DFT results

amino-functionalized m-HfO2(001) with bridging NH2 at 3.8 per nm² and bridging OH at 3.8 per nm², recoil ejection of O from the surface, 12.42 eV primary knock-on atom O, 2.63 Å deeper than the outermost atom, 3 O–Hf bonds to the slab, directed along the normal toward vacuum, 1.06 nm² cell, 0 K, one simulation; r²SCAN molecular dynamics; kinetic energy of the oxygen atom's motion normal to the surface at 42.02 fs into the trajectory: 2.47 eV; kinetic energy of the oxygen atom's motion normal to the surface at 51.02 fs into the trajectory: 1.92 eV; kinetic energy of the oxygen atom's motion normal to the surface at 63.02 fs into the trajectory: 1.52 eV; kinetic energy of the oxygen atom's motion normal to the surface at 75.02 fs into the trajectory: 1.34 eV
elementary step HCHO* → HCO* + H* on CH2CHCH2-covered Mo(110) with 2.7 preadsorbed CH2CHCH2 per nm², 1.12 nm² of surface per periodic cell; RPBE//rev-vdW-DF2; activation energy from the adsorbed reactant: 0.47 eV; transition-state energy relative to the separately adsorbed products: 1.06 eV; difference in gas-referenced transition-state energy between the covered and clean surfaces (covered − clean): 0.33 eV
gaseous Cr(CO)5(SMe2)⁺, doublet, cation of: pentacarbonyl(dimethyl sulfide)chromium; ωB97X-D3(BJ); highest Hirshfeld spin density on any one CO ligand: 0.05; Hirshfeld spin population on the dimethyl sulfide ligand: 0.04
F_O in amorphous Ga-Zn oxide (Ga:Zn = 1:1), O site originally coordinated by three Ga atoms at 1.85, 1.86 and 1.87 Å; HSE06 (relaxed in HSE06) (remark: a learned potential made the glass; not checked against measurements; one site in one model; the ion has left its site, so it's more like an interstitial near a neutral vacancy; includes a lasting rearrangement of the glass); E_CBM - E(+/−): -0.19 eV